According to DFT (r2SCAN), Mg and Ta co-doped wurtzite GaN (4.17% and 2.08% of cation sites, respectively) (0 GPa, one Ga<sub>45</sub>Mg<sub>2</sub>TaN<sub>48</sub> quasirandom supercell, spatially uniform +P to −P switching through P6_3/mmc) (remark: not checked against measurements) has a barrier height for polarization switching of 438.8 meV per formula unit, a total energy change on polarization reversal with the dopant configuration frozen of 0.4 meV per formula unit and a spontaneous polarization P<sub>s</sub> (half the switched charge along c) of 131.9 μC/cm2.
At the transition-state theory on HSE06-D3(BJ)//r2SCAN+rVV10 level, the ligand transfer F* + SOCl2 → Cl* + SOFCl, which hands Cl to a top In atom (originally bonded to 6 F) on InF<sub>3</sub>(01-12) facet (1.17 nm^2 surface supercell) (remark: r2SCAN+rVV10 missed its lab check on barriers; the barrier may be largely the molecule's release from another site) shows a log10 of the reaction rate per free site (s⁻¹) from the gas at 1 Torr and 150 °C of -0.5, a log10 of the reaction rate per free site (s⁻¹) from the gas at 1 Torr and 250 °C of -0.2, a log10 of the reaction rate per free site (s⁻¹) from the gas at 1 Torr and 350 °C of 0.1, a base-10 logarithm of the forward rate constant in s⁻¹ at 150 °C, with the adsorbed state as the initial state of 5.5, a base-10 logarithm of the forward rate constant in s⁻¹ at 250 °C, with the adsorbed state as the initial state of 7.0 and a base-10 logarithm of the forward rate constant in s⁻¹ at 350 °C, with the adsorbed state as the initial state of 8.0.
At the rev-vdW-DF2 level, the band of the bend of OH bonded to two Hf (mixed with the symmetric Hf-O stretch of OH bonded to two Hf; the 6th highest in wavenumber of 6 such; one mode per cell) at the reacting site after the step O-H* + TaCl5 → O-TaCl4* + HCl on hydroxylated monoclinic HfO2(-111), with 2.3 terminal OH and 2.3 bridging OH per nm² (1.3 nm² cell) (remark: such values missed their lab check in r2SCAN+rVV10; the product may have lower forms; less sure, as it couples to atoms that were held) shows a harmonic vibrational frequency of 549 cm-1.
According to DFT (PBEsol), a kink in a step parallel to the [1-11] direction on the (110) facet of tungsten (W) in Im-3m, #229 (unreconstructed, from vicinal (15 10 -3), kink spacing 10.0 Å, terrace width 8.8 Å, averaged over W atoms with coordination number 12 (cutoff 3.28 Å)) has an outward relaxation perpendicular to the vicinal surface relative to the bulk-terminated position of 0.04 Å, a mean bond strain with respect to the bulk crystal of -0.3 % and a centre of the occupied d band (ε<sub>d</sub> − E<sub>F</sub>) of -2.66 eV.
According to DFT (PBEsol), a single Nb atom adsorbed on Ir(100) (remark: the same calculation in r2SCAN+rVV10 missed its lab check on barriers) has a ΔE<sub>hop</sub>, easy direction of 1.290 eV and a surface exchange barrier of 1.427 eV.
At the DFT (r2SCAN) level, the O–P complex (OSe–PSe) in 2H-tungsten diselenide (2H polytype, at the measured lattice, charge 0, C1 symmetry, atom: the defect's P, with 3 W as neighbours) shows an Einstein wavenumber ν̃_E in the stiffest direction with the remaining atoms held fixed of 345 cm-1, a single-atom vibrational frequency along the axis of intermediate stiffness with all other atoms frozen of 335 cm-1 and a lowest principal Einstein frequency of the atom with the rest of the lattice held fixed of 329 cm-1.
According to HSE06 on r2SCAN geometries, an O atom (bonded to 1 In and 3 Zn; 2.72 Å from the defect) at an O vacancy holding one H (charge +1; as H on metal; the missing O was bonded to 3 In; nearest metals In at 1.9 Å, In at 2.3 Å, In at 2.6 Å, Zn at 3.3 Å and Zn at 3.3 Å) in amorphous In-Zn oxide (In:Zn = 1:1) (remark: such values missed their lab check; a learned potential made the glass; includes a lasting rearrangement of the glass) has a ¹⁷O QCC (C_Q) of 1.22 MHz.
According to DFT (r2SCAN), Tc on Si's site in alpha-quartz SiO2 in P3221 (net spin 1 μB at charge +2 and 2 μB at charge +1) (remark: from an extrapolated curve; such barriers missed their lab check, and real ones can be far lower) has a hole capture barrier from Marcus theory (initial charge state +1) of 0.21 eV.
According to PBE0-D3(BJ)//ωB97X-D3(BJ), Ti(CH<sub>3</sub>O)I<sub>3</sub> + CH<sub>3</sub>OH → Ti(CH<sub>3</sub>O)<sub>2</sub>I<sub>2</sub> + HI (gas-phase protonolysis) (remark: the same calculation in ωB97M-V missed its lab check on activation energies) has an enthalpy of the singlet transition state relative to the separated reactants at 298 K of 4.5 kJ/mol.
At the HSE06-D3(BJ)//r2SCAN+rVV10 level, the etch step *Al + *OH + HBr(g) → *Al-Br + H2O(g) (HBr turning OH into H2O) on hydroxylated α-Al2O3(0001), with 5.1 terminal OH and 5.1 bridging OH per nm² (1.37 nm² cell) (remark: not checked against measurements) shows a ΔE on going from isolated reactants to isolated products at the preferred site among those tested of -0.50 eV.
At the PBEsol on HSE06 geometries level, an O vacancy (charge +2; 3.4 Å into the monoclinic HfO2 from the interface; nearest its centre are O at 0.3 Å, Hf at 2.0 Å and Hf at 2.1 Å) in a stack of monoclinic HfO2(001) on amorphous SiO2 (remark: atoms' shifts narrowly missed their lab check; one small model of the interface; atoms move off their sites; the defect has rebonded away from its first site) shows a change in O 1s binding energy on introducing the defect (initial-state model, single atom, higher in value of 2 kinds of site 3.3 Å from the defect centre) of 0.88 eV, an O 1s ΔBE due to the defect (initial state, single atom, r = 3.5 Å from the defect centre) of 0.40 eV, an initial-state ΔBE(Hf 4f) due to the defect (single atom, lower ΔBE of 2 site types 3.6 Å from defect center) of 0.36 eV and a change in Hf 4f binding energy on introducing the defect (initial-state model, single atom, higher in value of 2 kinds of site 3.6 Å from the defect centre) of 1.13 eV.
At the r2SCAN+rVV10 on r2SCAN geometries level, nickel interstitial in amorphous GeS<sub>2</sub> (charge q = -1, E<sub>F</sub> − E<sub>VBM</sub> = E<sub>g</sub>/2, mean of the per-cell minimum-energy sites) (remark: not checked against measurements; a learned potential made the glass; the guest binds to a flaw of the glass in some cells; the glass settled further in some cells) shows an E<sub>sol</sub> vs. bulk Ni of 0.07 eV and a solution energy relative to a free Ni atom of -4.78 eV.
According to r2SCAN ΔSCF on r2SCAN+rVV10 geometries, a C atom (in C4H10AlO; bonded to 3 H and Al) of the adsorbed product of the step AlMe2(OiPr) → AlMe(OiPr)* + Me* on clean (111) surface of platinum (θ = 0.94 nm⁻²) (remark: not checked against measurements; the program warned about the relaxation's electronic state; the product may have lower forms) has a C 1s core-level shift vs. C bonded to 3 H and Al in gaseous AlMe2(OiPr) (adsorbate-free surface work function added) of -0.91 eV, an initial-state part of the C 1s shift (relative to C bonded to 3 H and Al in gaseous AlMe2(OiPr), after adding the adsorbate-free surface's work function) of 1.10 eV and a final-state (screening) part of the C 1s shift (relative to C bonded to 3 H and Al in gaseous AlMe2(OiPr), after adding the adsorbate-free surface's work function) of -2.01 eV.
At the r2SCAN+rVV10//rev-vdW-DF2 level, gaseous Zn4(C5H9O)4(Et)4 in the saturated vapor over solid Zn4(C5H9O)4(Et)4 (C5H9O has SMILES [O-]CC1CCC1) (molecular crystal, space group I41/a, 2 formula units per primitive cell) (remark: the same calculation in rev-vdW-DF2 missed its lab check on differences between like compounds; melting and decomposition are ignored) shows a gas-phase mole fraction at the 1 Torr saturation temperature of 0.99.
According to hybrid DFT (HSE06), the Cu–S complex (CuZn–SO) in zincite (zinc oxide) (charge +2, spin 1/2, about C1 symmetry, nucleus: O with 1 S at 1.65 Å and 2 Zn at 2.06 to 2.07 Å, 2.7 Å from the atom with the most spin) has a ¹⁷O principal hyperfine coupling constant (smallest in magnitude) of 3.62 MHz, a principal component of A(¹⁷O) with the second-largest magnitude of 5.88 MHz, a principal component of A(¹⁷O) with the largest absolute value of -7.27 MHz and an A<sub>iso</sub>^core(¹⁷O) of 2.04 MHz.
According to r2SCAN on HSE06 geometries, a Cr substitutional on Ti (CrTi) in tetragonal strontium titanate (charge -1, spin 3/2, about C1 symmetry, nucleus: O with 1 Ti at 1.87 Å, 1 Cr at 1.98 Å and 3 Sr at 2.67 to 2.76 Å, 1.98 Å from the atom with the most spin, mean of 3 alike) (remark: some of the distortion may be the host's own; its structure isn't quite that of the measured centre; in a test radical the isotropic part was over 25% off the all-electron value) has a ¹⁷O isotropic hyperfine coupling constant of 1.34 MHz and an electron–nuclear dipolar coupling constant T for ¹⁷O (A∥ = A<sub>iso</sub> + 2T) of 0.61 MHz.